First-principles data

ordered Cs0.5Rb0.5H [P4/mmm] by DFT-LDA (remark: doubtful) -> me* 0.37 m₀